First-principles data

formula, system, theory, remark, ν̃_harm [cm⁻¹], harmonic wavenumber ν̃ of the deuterated analogue (D instead of H) [cm⁻¹]
α-cristobalite SiO2(101) with 4.9 single silanols per nm², "band of the antisymmetric Si-O stretch of OH bonded to Si (one mode per cell) at the reacting site before the step Si-O-H* + HfCl4 → Si-O-HfCl3* + HCl (earlier: SiCl4 binds at O-H and loses Cl as HCl, then H2O replaces the grafted group's Cl with OH, releasing HCl (three times)), 1.6 nm² cell", r2SCAN+rVV10, such values missed their lab check in r2SCAN+rVV10, 982, 988